Simulation summary

Formula  Symmetry  Theory  Bulk modulus [GPa]
Zr3TiAs4  P3m1  PBEsol  129
Co₂GaGe  Fm-3m  SevenNet-0 (machine-learned potential)  195
Pt₆AgAu₃Cu₄  P1  PET-OMAD-S (machine-learned potential)  195
ordered CaMg₁.₅Zn₀.₅  P6₃/mmc  PBEsol  35
TaNb₂C₂  R-3m  PBEsol  266
La₂Ni₂Ag  P4/mbm  SevenNet-0 (machine-learned potential)  75
CsRbPtC₂  P3m1  MACE-MPA-0 (machine-learned potential)  37
Zr₂TaSe₅Te  Cm  r2SCAN+D3(BJ)  34